Calculated properties

With PBEsol, we obtain for Pb5CdSe3S3 (space group P4/mmm) an energy of formation of -0.5 eV per atom.
With PBEsol, we obtain for NiFe₃Si₄ (space group R3) an energy of formation of -0.6 eV per atom.
With PBEsol, we obtain for MnCoAl2 (space group P4/mmm) an energy of formation of -0.4 eV per atom.
With HSE06, we obtain for CoHfSi (space group R-3m) an energy of formation of -0.2 eV per atom.